First-principles data

At the r²SCAN+rVV10 level, the reaction Ge2H6 → Ge2H5* + H* (with the H going to the surface's N or O, opening one of the surface's Si-N bonds) on amorphous Si2N2O with 1.7 NH2, 3.4 OH and 3.4 NH per nm² (1.18 nm² cell) (remark: its edge-sharing tetrahedra may be unusually reactive; one patch of a glass that a learned potential made; the slab has a lower form) shows an interatomic distance across the newly formed H–N bond in the relaxed product of 1.01 Å and an interatomic distance across the newly formed Ge–Si bond in the relaxed product of 2.39 Å.